Q: What does r²SCAN give for MgCdZr6 (Cmmm)?
A: The transverse speed of sound in a polycrystal is 2.622 km/s and the elastic Debye temperature is 309.2 K.

Task: estimate the rigid-ion Morse (force field) result for BaSrCa<sub>4</sub>O<sub>6</sub> (C2/m).
Answer: transverse speed of sound in a polycrystal 3.446 km/s and elastic Debye temperature 461.6 K

Q: What does MACE-MPA-0 (machine-learned potential) give for Zr<sub>6</sub>SnGeSi<sub>2</sub> (Amm2)?
A: The transverse speed of sound in a polycrystal is 3.497 km/s and the elastic Debye temperature is 425.1 K.

Task: estimate the r²SCAN result for AlGaSSe<sub>2</sub> (Cc).
Answer: transverse speed of sound in a polycrystal 2.397 km/s and elastic Debye temperature 272.8 K

Task: estimate the PET-MAD-S 1.6 (machine-learned potential) result for BeCu3Se2Te2 (C2).
Answer: transverse speed of sound in a polycrystal 1.632 km/s and elastic Debye temperature 196.7 K

Q: What does PET-OMat-S (machine-learned potential) give for MnAg<sub>6</sub>Pt<sub>2</sub> (Immm)?
A: The transverse speed of sound in a polycrystal is 1.744 km/s and the elastic Debye temperature is 227.8 K.

Q: What does MACE-MPA-0+D3(BJ) (machine-learned potential) give for BiSb<sub>3</sub>Ge<sub>2</sub>O<sub>10</sub> (P1)?
A: The transverse speed of sound in a polycrystal is 2.123 km/s and the elastic Debye temperature is 286.5 K.

Task: estimate the PBEsol result for CoPdNi<sub>3</sub> (R3m).
Answer: transverse speed of sound in a polycrystal 3.169 km/s and elastic Debye temperature 468.6 K

Task: estimate the PBEsol result for In<sub>3</sub>B<sub>2</sub>PAs<sub>4</sub> (Imm2).
Answer: transverse speed of sound in a polycrystal 2.477 km/s and elastic Debye temperature 298.9 K

Task: estimate the MACE-MPA-0 (machine-learned potential) result for Y8C2BiSb3 (Amm2).
Answer: transverse speed of sound in a polycrystal 1.960 km/s and elastic Debye temperature 221.5 K

Task: estimate the PBEsol result for Au3SnBiSb (Cmcm).
Answer: transverse speed of sound in a polycrystal 1.231 km/s and elastic Debye temperature 145.0 K

Task: estimate the PBEsol result for Cs<sub>2</sub>RbI<sub>3</sub> (Immm).
Answer: transverse speed of sound in a polycrystal 1.113 km/s and elastic Debye temperature 98.32 K